DFT-r2SCAN run on NaLi2(NO3)3 in C2/c, #15 finished: electronic permittivity = 2.42, lowest optical vibration = 73 cm⁻¹, highest vibration at Γ, with the longitudinal shift = 1506 cm⁻¹, polar coupling factor 1/ε∞ − 1/ε0 = 0.286
DFT-r2SCAN run on CsPbAsO4 in C2 finished: electronic permittivity = 2.91, lowest optical vibration at Γ = -37 cm⁻¹, highest vibration at Γ, with the longitudinal shift = 841 cm⁻¹